- Ca<sub>2</sub>PdIn in P4/mmm: GGA-PBEsol lowest optical phonon at the zone centre (negative if imaginary) 69.31 cm⁻¹
- Mo<sub>3</sub>HfCN<sub>3</sub> in P4mm: MACE-MPA-0 (machine-learned potential) lowest optical phonon at the zone centre (negative if imaginary) -40.43 cm⁻¹
- Na<sub>2</sub>YBiO<sub>4</sub> in P2/m, at 7.5 GPa: GGA-PBEsol lowest optical phonon at the zone centre (negative if imaginary) 76.24 cm⁻¹, mean electronic relative permittivity 4.586, long-wavelength refractive index (mean over directions) 2.142
- ordered In<sub>0.75</sub>Al<sub>0.25</sub>P in P-4m2: GGA-PBEsol lowest optical phonon at the zone centre (negative if imaginary) 59.65 cm⁻¹, mean lattice thermal conductivity at 300 K 29.71 W/(m K), lattice thermal conductivity across the c axis at 300 K 32.86 W/(m K), lattice thermal conductivity along the c axis at 300 K 23.41 W/(m K), mean lattice thermal conductivity at 300 K with a single isotope of each element 29.80 W/(m K)
- Zr<sub>3</sub>Ti<sub>3</sub>Ge<sub>2</sub>P in P-62m: PET-OMat-S (machine-learned potential) lowest optical phonon at the zone centre (negative if imaginary) 142.7 cm⁻¹
- gamma-indium monoselenide: PET-OMat-S+D3(BJ) (machine-learned potential) lowest optical phonon at the zone centre (negative if imaginary) 39.26 cm⁻¹
- Ca<sub>2</sub>CoO<sub>3</sub> in Immm: CHGNet 0.3.0 (machine-learned potential) lowest optical phonon at the zone centre (negative if imaginary) 75.19 cm⁻¹
- rhombohedral KNbO3 in R3m: r²SCAN lowest optical phonon at the zone centre (negative if imaginary) 187.0 cm⁻¹, mean lattice thermal conductivity at 300 K 9.699 W/(m K), lattice thermal conductivity across the c axis at 300 K 10.12 W/(m K), lattice thermal conductivity along the c axis at 300 K 8.848 W/(m K), mean lattice thermal conductivity at 300 K with a single isotope of each element 9.761 W/(m K); vs experimental value: KNbO3 (orthorhombic, Amm2): thermal conductivity 4 W/(m K)
- Pd7Cd in Fm-3m: GGA-PBEsol lowest optical phonon at the zone centre (negative if imaginary) 97.35 cm⁻¹
- Ba<sub>5</sub>Sb<sub>2</sub>OTe in P4/mmm, on the lattice of Ba5Sb2OSe: HSE06 lowest optical phonon at the zone centre (negative if imaginary) 30.91 cm⁻¹
- RbLiZnF<sub>6</sub> in P312, on the lattice of RbLiHgF6: PET-MAD-S 1.6 (machine-learned potential) lowest optical phonon at the zone centre (negative if imaginary) 59.49 cm⁻¹
- BaCa<sub>3</sub>Zn<sub>4</sub>Ge<sub>4</sub> in C2/m: GGA-PBEsol lowest optical phonon at the zone centre (negative if imaginary) 52.58 cm⁻¹
- ScZrCuZn in P4mm: MACE-MPA-0 (machine-learned potential) lowest optical phonon at the zone centre (negative if imaginary) 98.00 cm⁻¹
- Ti2CuAl3 in P3m1: PET-OMat-S (machine-learned potential) lowest optical phonon at the zone centre (negative if imaginary) 67.49 cm⁻¹
- V<sub>6</sub>CuNi in Pm-3: HSE06 lowest optical phonon at the zone centre (negative if imaginary) 106.7 cm⁻¹
- HfNb2Au in P4/mmm: r²SCAN lowest optical phonon at the zone centre (negative if imaginary) 69.26 cm⁻¹